The band of the O-H stretch of OH bonded to Ga (2 modes per cell) at the reacting site before the step Ga-O-H* + HfCl4 → Ga-O-HfCl3* + HCl (earlier: GaMe3 binds at O-H and loses Me as CH4, then H2O replaces the grafted group's Me with OH, releasing CH4 (twice)) on α-cristobalite SiO<sub>2</sub>(101) with a single-silanol density of 4.9 nm⁻² (supercell cross-section 1.6 nm²) was studied in GGA-PBEsol (remark: such values missed their lab check in r2SCAN+rVV10; another conformer than in r2SCAN+rVV10), where its intensity-weighted mean harmonic frequency equals 3720 cm^-1.